DFT results

## Al3P2As [Imm2], +0.5% biaxial strain in the (100) plane
B1WC results
computed smallest direct gap: 2.306 eV